[HSE06 on r2SCAN geometries] amorphous ternary oxide containing indium and zinc in a mole ratio of 1 to 2, O atom (bonded to 5 Zn; 2.76 Å from the defect) at an O vacancy (charge +2; the missing O was bonded to 1 In and 3 Zn; nearest metals Zn at 1.9 Å, Zn at 2.3 Å, In at 2.3 Å, Zn at 2.6 Å and Zn at 2.9 Å) (remark: such values missed their lab check; a learned potential made the glass): ¹⁷O quadrupolar coupling constant C_Q = 2.13 MHz